Simulation summary

YOF(0001) (rhombohedral oxyfluoride type) with a Ba(110) overlayer by r²SCAN+rVV10 => spacing 2.63 Å
Ga$_{2}$O$_{3}$(01$\bar{1}$2) (corundum structure) with a Ni(111) overlayer by r²SCAN+rVV10 => spacing 1.77 Å
MgWO$_{4}$($\bar{1}$11) (wolframite type) with a Zn(0001) overlayer by r²SCAN+rVV10 => spacing 2.36 Å
Pd(111) on Nb2O5(100) (B-type pentoxide structure) by r²SCAN+rVV10 => spacing 2.05 Å
YF$_{3}$(111) (β-YF3 type) with a Pd(111) overlayer by r²SCAN+rVV10 => spacing 2.06 Å
ZrSi(210) (FeB type) with a Ni(111) overlayer by r²SCAN+rVV10 => spacing 1.68 Å
LaGaO$_{3}$(120) (orthorhombic perovskite type) with an Al(111) overlayer by r²SCAN+rVV10 => spacing 1.70 Å
W(110) on Ta2O5(110) (B-type pentoxide structure) by r²SCAN+rVV10 => spacing 1.63 Å
KMgF$_{3}$(110) (cubic perovskite type) with a Ni(111) overlayer by r²SCAN+rVV10 => spacing 2.00 Å
Cu(001) on Ta3N5(110) (pseudobrookite structure) by r²SCAN+rVV10 => spacing 1.64 Å
MoN(10$\bar{1}$0) (δ-MoN type) with a Nb(110) overlayer by r²SCAN+rVV10 => spacing 1.58 Å
Pt(001) on TeO2(101) (paratellurite structure) by r²SCAN+rVV10 => spacing 2.03 Å
Pt(001) on BaF2(111) (fluorite structure) by r²SCAN+rVV10 => spacing 2.31 Å
Si$_{2}$N$_{2}$O(010) (sinoite type) with a Sn(100) overlayer by r²SCAN+rVV10 => spacing 2.26 Å
Li$_{3}$PO$_{4}$(010) (lithiophosphate type) with an Ir(001) overlayer by r²SCAN+rVV10 => spacing 2.24 Å
Y-terminated YB$_{2}$(11$\bar{2}$1) (aluminium diboride type) with a Cu(111) overlayer by r²SCAN+rVV10 => spacing 1.87 Å